compound; symmetry; theory; remark; electron effective mass m* [m0]
Sr2LaFeO6; Fm-3m; DFT (PBEsol); not the ground state; 0.92
LaPtI; #164; rVV10; -; 1.13
Cd6ZnTe7; #160; r2SCAN meta-GGA; -; 0.10
AlPS3Se; P1; MS-PBEl; -; 1.00
SrAu2SiS3Se; P1; r2SCAN meta-GGA; -; 0.30
ZnIn3PSe4; #1; DFT-LDA; -; 0.09
Zr3S2Se4; #156; HLE17; -; 0.69
BeZnSn2P2As2; #1; DFT (PBEsol); doubtful; 0.22